YRu6As4 (P-6m2), Pb substituting for As (9-fold site), 1 in 12
functional: DFT-PBEsol
electronic density of states near the Fermi level (within about 0.4 eV): 0.618 states/eV per atom

TiCrC (R3m), neutral Cr self-interstitial (Cr_i), 36-atom host supercell
functional: DFT-r2SCAN
electronic density of states near the Fermi level (within about 0.4 eV): 0.765 states/eV per atom

Y5Bi4Se (I4/m), neutral Y vacancy (VY) (next to 5 Bi and 1 Se), 30-atom host supercell
functional: r2SCAN+SOC
electronic density of states near the Fermi level (within about 0.4 eV): 0.200 states/eV per atom

W (Pm-3n), substitutional Ca (CaW) (12-fold site), 1 in every 32 substituted
functional: DFT-HSE06
electronic density of states near the Fermi level (within about 0.4 eV): 0.423 states/eV per atom

CsCl-type AlPd, aluminum-site bismuth, substituted fraction x = 1/16
functional: TM
electronic density of states near the Fermi level (within about 0.4 eV): 0.331 states/eV per atom

Mg2Ta2Ir3 (R-3m)
functional: DFT-HSE06
electronic density of states near the Fermi level (within about 0.4 eV): 0.276 states/eV per atom

V5W3 (Cmmm)
functional: DFT-PBEsol
electronic density of states near the Fermi level (within about 0.4 eV): 1.108 states/eV per atom
GH: 75.29 GPa
Hill-averaged Young's modulus: 204.8 GPa
ν_VRH: 0.360
isotropic aggregate VP: 5.363 km/s
S-wave velocity of the polycrystalline material: 2.508 km/s

Ta2Pd (Fmmm), neutral Ta vacancy (VTa), 27-atom host supercell
functional: r2SCAN+rVV10+SOC
electronic density of states near the Fermi level (within about 0.4 eV): 0.750 states/eV per atom

Mg4RhNi (I422)
functional: LAK
electronic density of states near the Fermi level (within about 0.4 eV): 0.442 states/eV per atom

Ni6CuIn5 (P-6m2)
functional: DFT-PBEsol
electronic density of states near the Fermi level (within about 0.4 eV): 0.582 states/eV per atom

TaNb3Mo4 (P2/m)
functional: DFT-PBEsol
electronic density of states near the Fermi level (within about 0.4 eV): 0.717 states/eV per atom
GH: 83.61 GPa
Hill-averaged Young's modulus: 224.2 GPa
ν_VRH: 0.341
isotropic aggregate VP: 5.678 km/s
S-wave velocity of the polycrystalline material: 2.789 km/s

Pd3Ge4 (R-3m), Cd substituting for Pd (next to 7 Ge and 1 Pd), 1 in 12
functional: HISS
electronic density of states near the Fermi level (within about 0.4 eV): 0.304 states/eV per atom

luzonite (Cu3AsS4)
functional: SCAN+rVV10
electronic density of states near the Fermi level (within about 0.4 eV): 0.186 states/eV per atom

Hf4S3Se3Te2 (P1), neutral Se-on-S antisite defect (SeS) (site 1 of 3), 24-atom host supercell
functional: rev-vdW-DF2
electronic density of states near the Fermi level (within about 0.4 eV): 0.167 states/eV per atom

La4GePTe2 (P2/m), neutral Te-on-Ge antisite, 32-atom cell
functional: DFT-PBEsol
electronic density of states near the Fermi level (within about 0.4 eV): 0.391 states/eV per atom

Nb2Cr (I4/mmm), neutral H interstitial defect (H_i), 27-atom host supercell
functional: r2SCAN+rVV10
electronic density of states near the Fermi level (within about 0.4 eV): 0.971 states/eV per atom

Cu2SbTe3 (Cc), Cu-site Cd (CdCu) (site 1 of 2), 1 in every 12 substituted
functional: DFT-r2SCAN
electronic density of states near the Fermi level (within about 0.4 eV): 0.455 states/eV per atom

Nb6Mo5Al (C2/m), neutral Mo vacancy (VMo) (site 3 of 3), 24-atom host supercell
functional: DFT-r2SCAN
electronic density of states near the Fermi level (within about 0.4 eV): 0.694 states/eV per atom

Co2HfSi2 (I4/mmm), Zn substituting for Co, 1 in 10
functional: DFT-HSE06
electronic density of states near the Fermi level (within about 0.4 eV): 0.316 states/eV per atom

Hf4ZrRh (P4/mmm), Hf-site Y (YHf) (12-fold site), 25% Y-doped
functional: DFT (LDA)
electronic density of states near the Fermi level (within about 0.4 eV): 1.183 states/eV per atom

Ba4PtAg2 (P-1), neutral Ba vacancy (next to 3 Ag and 2 Pt), 35-atom cell
functional: DFT-PBEsol
electronic density of states near the Fermi level (within about 0.4 eV): 0.620 states/eV per atom

Sc2Fe3Ir (R-3m), Co substituting for Fe, 1 in 12
functional: DFT-HSE06
electronic density of states near the Fermi level (within about 0.4 eV): 0.289 states/eV per atom
electron spin polarization in an energy window around EF: -12.47 %
net spin magnetic moment per cell: 27.19 Bohr magnetons
largest on-site spin moment: 3.000 Bohr magnetons

Sr2Ag4SnGe3 (C222), Li substituting for Ag (site 1 of 3), 1 in 12
functional: DFT-HSE06
electronic density of states near the Fermi level (within about 0.4 eV): 0.362 states/eV per atom

IrAgCu2Al4 (P3m1)
functional: DFT-PBEsol
electronic density of states near the Fermi level (within about 0.4 eV): 0.241 states/eV per atom